DFT results

formula; system; theory; remark; solution energy at the most stable site per atom, from He gas [eV]
single He atom inserted into amorphous MoN; in one cell, at the most stable site, with nearby atoms N 2.21, N 2.28, N 2.30, N 2.36, N 2.41, N 2.46, Mo 2.60, Mo 2.65, Mo 2.74, Mo 2.79, Mo 2.82, Mo 2.85, Mo 3.04 Å away, without zero-point energy; RPBE on rescaled r2SCAN geometries; "not checked against measurements; a learned potential made the glass"; 1.23